r2SCAN ΔSCF on r2SCAN+rVV10 geometries predicts that a surface Ti atom (bonded to H and 5 N; 0.1 Å above the adsorbate-free surface's top heavy atom) beside adsorbed atomic H on bare TiN(100) (coverage 0.86 per nm²) (remark: its lab check passed, but had no case like this) has a Ti 2p3/2 binding energy shift relative to the substrate peak of 0.28 eV, a Ti 2p3/2 core-level shift excluding final-state screening, relative to the same line of the substrate of 0.22 eV and a screening component of the substrate-referenced titanium 2p3/2 binding-energy shift of 0.06 eV. r2SCAN ΔSCF on r2SCAN+rVV10 geometries gives a surface Ti atom (bonded to 6 O; 1.5 Å below the adsorbate-free surface's top heavy atom) beside the adsorbed product of the step O-H* + MoO2Cl2 → O-MoO2Cl* + HCl on OH-terminated anatase TiO₂(001) (4.7 terminal OH nm⁻²) (coverage 0.78 per nm²) (remark: its lab check passed, but had no case like this; the real surface's full reconstruction is left out; the product may have lower forms; less sure for a transition metal in a compound) a Ti 2p3/2 binding energy shift relative to the substrate peak of -0.06 eV, a Ti 2p3/2 core-level shift excluding final-state screening, relative to the same line of the substrate of -0.18 eV and a screening component of the substrate-referenced titanium 2p3/2 binding-energy shift of 0.12 eV. PBEsol ΔSCF on r2SCAN+rVV10 geometries predicts that a Ti atom (in Cl3Ti; bonded to 3 Cl, and to 2 Si and 2 Ti of the surface) of reacted TiCl4 (split into Cl3Ti (on Si and Ti) and Cl (on Ti)) on clean (001)-oriented C54 TiSi₂ surface (coverage 0.64 per nm²) (remark: not checked against measurements; the thin slab distorts; the surface is metastable, as it has a lower form; other products may be lower; less sure for a transition metal in a compound) has an EB(Ti 2p3/2) + Φ(adsorbate-free surface) − EB(Ti 2p3/2 of Ti bonded to 4 Cl in gas-phase TiCl₄) of -6.34 eV.